- Zn at the (10-12)[1-210] symmetric tilt grain boundary in hcp Ru, substituting for Ru, 1.46 solute atoms per nm²: PBEsol + Landauer transport (remark: the same calculation in r2SCAN missed its lab check on pure metals' clean boundaries; may not be converged) specific resistance added to the clean boundary's 0.011 fΩ m², specific resistance 0.556 fΩ m², mean electron reflection probability 49.1 %, Landauer conductance per area 0.8830 ×10¹⁵ S/m²
- fcc Ir Σ5 (210)[001] symmetric tilt grain boundary with P segregant, dopant on Ir site, 1.21 dopant atoms/nm²: PBEsol+SOC + Landauer transport (remark: the same calculation in r2SCAN missed its lab check on pure metals' clean boundaries; may not be converged) specific resistance added to the clean boundary's 0.096 fΩ m², specific resistance 0.593 fΩ m², mean electron reflection probability 53.7 %, Landauer conductance per area 0.9055 ×10¹⁵ S/m²
- fcc Cu Σ5 (310)[001] symmetric tilt grain boundary with Ru segregant, dopant on Cu site, 1.24 dopant atoms/nm²: r2SCAN + Landauer transport (remark: this method missed its lab check on pure metals' clean boundaries; what a magnetic solute adds depends strongly on the functional; the functionals differ on the solute's moment; may not be converged) specific resistance added to the clean boundary's 0.118 fΩ m², specific resistance 0.271 fΩ m², mean electron reflection probability 23.6 %, Landauer conductance per area 0.8736 ×10¹⁵ S/m²
- bcc Mo Σ9 (114)[11̄0] symmetrical tilt grain boundary containing S, interstitial solute, 1.19×10¹⁴ atoms/cm²: LAK + Landauer transport (remark: the same calculation in r2SCAN missed its lab check on pure metals' clean boundaries; may not be converged) specific resistance added to the clean boundary's 0.119 fΩ m², specific resistance 1.08 fΩ m², mean electron reflection probability 56.1 %, Landauer conductance per area 0.5204 ×10¹⁵ S/m²
- Zn substituting for Al at the Σ3 (112)[1-10] symmetric tilt grain boundary in CsCl-type NiAl, 2.49 solute atoms per nm²: LAK + Landauer transport (remark: the same calculation in r2SCAN missed its lab check on pure metals' clean boundaries; may not be converged) specific resistance added to the clean boundary's 0.013 fΩ m², specific resistance 0.319 fΩ m², mean electron reflection probability 25.0 %, Landauer conductance per area 0.7838 ×10¹⁵ S/m²
- Al-on-Ru substitutional defect at a CsCl-type RuAl asymmetric grain boundary (Σ27, 35.4°, (1 4̄ 1)/(1̄1 4̄ 5)), lowest-energy of the configurations sampled, 3.53 antisite atoms nm⁻²: LAK + Landauer transport (remark: the same calculation in r2SCAN missed its lab check on pure metals' clean boundaries; includes any change in the boundary's own structure) specific resistance added to the clean boundary's 0.131 fΩ m²
- C at the Σ9 (221)[11̄0] symmetric tilt boundary in face-centred cubic Rh, interstitial solute, 1.15×10¹⁴ atoms/cm²: PBEsol + Landauer transport (remark: the same calculation in r2SCAN missed its lab check on pure metals' clean boundaries; may not be converged) specific resistance added to the clean boundary's 0.029 fΩ m², specific resistance 0.436 fΩ m², mean electron reflection probability 49.5 %, Landauer conductance per area 1.134 ×10¹⁵ S/m²
- Ti substituting for Al at the (211) twin boundary in θ-CuAl2, solute concentration per unit boundary area: 2.71 nm⁻²: LAK + Landauer transport (remark: the same calculation in r2SCAN missed its lab check on pure metals' clean boundaries; may include another fault beside the boundary; the solute changed the boundary's structure; may not be converged) specific resistance added to the clean boundary's 0.198 fΩ m², specific resistance 1.15 fΩ m², mean electron reflection probability 51.7 %, Landauer conductance per area 0.4510 ×10¹⁵ S/m²
- Sc substituting for Al at the Σ5 (210)[001] symmetric tilt grain boundary in L12 Al₃Sc, solute concentration per unit boundary area: 0.89 nm⁻²: LAK + Landauer transport (remark: the same calculation in r2SCAN missed its lab check on pure metals' clean boundaries; may not be converged) specific resistance added to the clean boundary's 0.26 fΩ m², specific resistance 1.82 fΩ m², mean electron reflection probability 51.1 %, Landauer conductance per area 0.2811 ×10¹⁵ S/m²